DFT results

At the rev-vdW-DF2 level, W(CH3)Br4 adsorbed on W(110) (remark: some starts fell apart, so it may be short-lived) shows a max. C-H bond length (adsorbate) of 1.15 Å.

According to rev-vdW-DF2, CH2CHCH2 adsorbed on Al/Ir-terminated IrAl(110) precovered with 5.9 Al(CH3) per nm² (1.02 nm² cell) has a max. C-H bond length (adsorbate) of 1.10 Å and an intramolecular C–C bond length of the adsorbed species of 1.39 Å.